Calculated properties

- KNaCaSn [#129]: r2SCANh computed band gap 1.46 eV
- K3BAs2 [C2/c]: r2SCAN+rVV10 computed band gap 1.81 eV
- LiRaIr [#194]: HSE computed band gap 0.00 eV
- CsCaBi [#189]: HSE computed band gap 0.00 eV
- IrZnIn2 [P63/mmc]: r²SCAN computed band gap 0.00 eV
- Sr2MnAs2 [#72]: r2SCAN+rVV10 computed band gap 1.33 eV
- Mn4InAl3 [#123]: r²SCAN computed band gap 0.00 eV
- LiBH2S [#67]: r²SCAN computed band gap 3.12 eV